Ti2ZrRuN4 [P-6m2, No. 187] by HSE03 -> calculated band gap 0.00 eV
Ta2IrAl3 [P63/mmc, No. 194] by HSE06 -> calculated band gap 0.00 eV
AgAu2PdIn2 [P3m1, No. 156] by TM -> calculated band gap 0.00 eV
K2Li2SrP2 [R-3m, No. 166], (0001)-plane biaxial strain: -1% by HSE12s -> calculated band gap 0.00 eV